Crystal  Space group  System  Method  Remark  Result
wurtzite aluminium nitride  -  germanium substituting for nitrogen (Ge_N), charge +1, spin 1, about Cs symmetry, nucleus: N with 4 Al at 1.87 to 1.91 Å, 3.14 Å from the atom with the most spin, mean of 2 alike  r2SCAN on HSE06 geometries  -  e²Qq/h (¹⁴N) 0.30 MHz; spin density integrated over the atom's Voronoi cell 0.080 electrons
β-trisilicon tetranitride  -  vacancy–hydrogen complex (V_N–H_i), charge -3, spin 1/2, on the N site with 3 Si at a mean 1.74 Å, about Cs symmetry, nucleus: N with 3 Si at 1.71 to 1.83 Å, 3.63 Å from the atom with the most spin, mean of 2 alike  r2SCAN on HSE06 geometries  -  e²Qq/h (¹⁴N) -2.25 MHz; spin density integrated over the atom's Voronoi cell 0.045 electrons
sinoite (disilicon dinitride oxide)  -  iron substituting for silicon (Fe_Si), charge +1, spin 3/2, about C1 symmetry, nucleus: N with 2 Si at 1.74 to 1.76 Å and 1 Fe at 1.80 Å, 1.8 Å from the atom with the most spin  PBEsol on HSE06 geometries  the ground state is unsure; the sign means little, as η is near 1  e²Qq/h (¹⁴N) 2.22 MHz
wurtzite gallium mononitride  P6_3mc  fluorine–fluorine complex (F_i–F_i), charge -1, spin 1/2, about Cs symmetry, nucleus: N with 3 Ga at 1.90 to 1.96 Å, with the most spin  r2SCAN on HSE06 geometries  -  e²Qq/h (¹⁴N) 3.78 MHz; spin density integrated over the atom's Voronoi cell 0.793 electrons